DFT results

Compound & Case & Theory & Remark & Result \\
\hline
R3m-phase InGaZnO4 doped on the Zn site at Nb/(Nb + Zn) = 11.1 at.% (1.4×10²¹ Nb atoms/cm³) & crystal with Ga and Zn in separate layers, periodic array of neutral dopants, at the undoped r2SCAN lattice, site symmetry m & r2SCAN meta-GGA & not checked against measurements; the cell's shape limits the site symmetry & mean bond distance between the niobium atom and its first neighbours 2.077 angstrom; minimum nearest-neighbour distance of Nb 2.007 angstrom; length of the longest bond between niobium and its nearest neighbours 2.248 angstrom; off-centre displacement of niobium 0.11 angstrom; ⟨dNN⟩ of the replaced atom in the pure host 1.987 angstrom \\
β-Ga2O3 (C2/m) with substitutional Nb_Ga at a concentration of 1.6×10²¹ cm⁻³ (4.17% of Ga sites) & periodic array of neutral dopants, site beside 6 O, at the undoped r2SCAN lattice, site symmetry m & r2SCAN meta-GGA & not checked against measurements & mean bond distance between the niobium atom and its first neighbours 2.095 angstrom; minimum nearest-neighbour distance of Nb 2.005 angstrom; length of the longest bond between niobium and its nearest neighbours 2.167 angstrom; off-centre displacement of niobium 0.05 angstrom; magnetic moment per impurity atom 1.66 μB; ⟨dNN⟩ of the replaced atom in the pure host 1.998 angstrom \\